Simulation summary

DFT (PBEsol) gives tetragonal Sc-Cu compound ScCu2 in I4/mmm (at p = 15 GPa) a dilatation ΔV/V of -9.905 %.